* Al(C2H5)3 adsorbed on Al-terminated NiAl(100): r2SCAN+rVV10//rev-vdW-DF2 (remark: the same calculation in rev-vdW-DF2 missed its lab check on binding energies; some starts fell apart, so it may be short-lived) harmonic free energy of adsorption at 10 Pa and 200 °C -0.29 eV, harmonic free energy of adsorption at 10 Pa and 300 °C 0.00 eV, harmonic free energy of adsorption at 10 Pa and 400 °C 0.29 eV